Computed values

r²SCAN with semicore states gives an O atom (bonded to 2 In and 2 Ga at 1.83 to 2.26 Å) in a-InGaZnO$_{4}$ (cooling rate 270 K/ps) (no defects, quench #1) (remark: such values missed their lab check; a learned potential made the glass; the sign means little, as η is near 1) a NQCC C_Q for ¹⁷O of 2.45 MHz.